the reaction CH3CH2I* → CH3CHI* + H* on Ru(0001) precovered with 1.3 cod per nm², 1.59 nm² cell, cod: 1,5-cyclooctadiene; harmonic transition-state theory on RPBE//rev-vdW-DF2 (remark: a lower path, on which other bonds change too, may exist; may be too fast, as any rise to the separated fragments isn't counted; a reactant or product has no intact minimum; further bonds break past the saddle); log10 of the forward rate constant in s⁻¹ at 200 °C 3.4; log10 of the forward rate constant in s⁻¹ at 300 °C 5.0; log10 of the forward rate constant in s⁻¹ at 400 °C 6.1
elementary step HCN* + * → CN* + H* on Ir(100); harmonic transition-state theory on rev-vdW-DF2 (remark: this method missed its lab check on barriers); log10 of the forward rate constant in s⁻¹ at 200 °C 6.8; log10 of the forward rate constant in s⁻¹ at 300 °C 7.9; log10 of the forward rate constant in s⁻¹ at 400 °C 8.7; log10 of the site-normalized backward rate constant in s⁻¹ at unit coverages, 300 °C 6.6; log10 of the reactive sticking coefficient at 300 °C 0.0
reaction Mo(CH2CHCH2)Cp(CO)2* → Mo(cyclo[CCHCHCHCH])(CH2CHCH2)(CO)2* + H* on Mo(321) precovered with 10.8 O per nm², cell cross-section 1.67 nm^2; harmonic transition-state theory on RPBE//rev-vdW-DF2 (remark: an adsorbed state may be short-lived; it may split as it lands; the barrier may be far too high, as the path may not begin at the reactant's lowest pose; may be too fast, as any rise to the separated fragments isn't counted; the reactant is unbound in this method, so this means little); log10 of the forward rate constant in s⁻¹ at 200 °C -14.3; log10 of the forward rate constant in s⁻¹ at 300 °C -10.0; log10 of the forward rate constant in s⁻¹ at 400 °C -7.0